According to harmonic transition-state theory on r²SCAN+rVV10//rev-vdW-DF2, the reaction MoCp(CO)2(NO)* → MoCp(CO)(NO)* + CO* on Mo(110) precovered with 4.6 NH per nm² (1.75 nm² cell) (remark: the same calculation in rev-vdW-DF2 missed its lab check on clean surfaces' barriers; an adsorbed state may be short-lived; may be too fast, as any rise to the separated fragments isn't counted) has a 200 °C forward rate constant, log10(k/s⁻¹) of 8.4, a 300 °C forward rate constant, log10(k/s⁻¹) of 9.2 and a 400 °C forward rate constant, log10(k/s⁻¹) of 9.8.

According to TASK, Al_In near the a-HfO2/a-In3GaZn2O8 interface (z = 0.6 Å into a-In3GaZn2O8 (z = 0 at interface 2), bonding neighbors: 6 O) (remark: one site in one model; shallow levels aren't counted) has a charge state stable throughout the band gap of amorphous In3GaZn2O8 of 0.00 e.

According to ωB97X-D3(BJ), the gas-phase ligand exchange Co(tmeda)Cl2 + Al(C2H5)3 → Co(tmeda)(C2H5)Cl + Al(C2H5)2Cl (tmeda: tetramethylethylenediamine) has a distance between the Co and Cl atoms of the reacting bond in the first reactant of 2.21 Å, a Mayer bond order of the reacting Co-Cl bond in the first reactant of 0.85, an atomic charge of Co in the first reactant from Hirshfeld population analysis of 0.26 e, an Al–C bond length (reacting bond, second reactant) of 1.96 Å, a MBO of the reacting Al–C bond in reactant 2 of 1.03 and a Hirshfeld charge of the aluminum atom in the second reactant of 0.57 e.

At the ωB97X-D3(BJ) level, the transition state of the gas-phase protolysis Sc(MeCp)3 + N2H4 → Sc(NH2NH)(MeCp)2 + MeCpH (singlet path; MeCpH: 1-methylcyclopentadiene) shows an unsigned imaginary frequency νi of 1326 cm-1 and a q_Hirshfeld (first reactant fragment) of -0.10 e.